Pt₄SeS₇ (P3m1, No. 156), isolated sheet, 1-layer by PBE+D3(BJ) → formation energy -0.3 eV per atom
ZnCdTiSnO6 (R3) by GGA-PBEsol → formation energy -1.9 eV per atom
Sb₄Se₃Te₃ (P2/m, No. 10) by PET-OMat-S+D3(BJ) (machine-learned potential) → formation energy -0.2 eV per atom
Ge4CSi3 (P3m1) by rev-vdW-DF2 → formation energy 0.4 eV per atom
HfGeTe₄ (Cmc2₁, No. 36) by DFT-LDA (remark: doubtful: it includes the strain energy of another functional's geometry) → formation energy -0.5 eV per atom
GeSiN₂O (Cc, No. 9) by MACE-MPA-0 (machine-learned potential) → formation energy -1.2 eV per atom
NiSiAs (F4̄3m, No. 216) by r2SCAN meta-GGA (remark: doubtful: it includes the strain energy of another functional's geometry) → formation energy -0.1 eV per atom
Mg₂Cd₂HgTe₂Se₃ (P1, No. 1) by GGA-PBEsol → formation energy -0.6 eV per atom
Ca₂Mn₃O₈ (C2/m, No. 12) by r2SCAN meta-GGA → formation energy -2.5 eV per atom
W₃MoTe₄Se₄ (Pm, No. 6) by PBE+D3(BJ) → formation energy -0.3 eV per atom
hafnium iodide (P2/c, No. 13) by PBE+D3(BJ) → formation energy -1.2 eV per atom [experiment: HfI4 (C2/c): formation enthalpy -493.7 kJ/mol (298.15 K)]
Hg₃S₂Se (Cm, No. 8) by PET-MAD-S 1.6 (machine-learned potential) → formation energy -0.2 eV per atom
ScTaS₆ (Pm, No. 6), isolated sheet, 1-layer by rev-vdW-DF2 → formation energy -1.1 eV per atom
Ti₂ZrSnO₈ (I4̄, No. 82) by SevenNet-l3i5 (machine-learned potential) → formation energy -2.7 eV per atom
Sr₂CuO₂I₂ (I4/mmm, No. 139), isolated sheet, 1-layer by PBE+D3(BJ) → formation energy -1.9 eV per atom
HfZr2VSe8 (C2/m), sheet, 1 layer by PBE+D3(BJ) → formation energy -1.0 eV per atom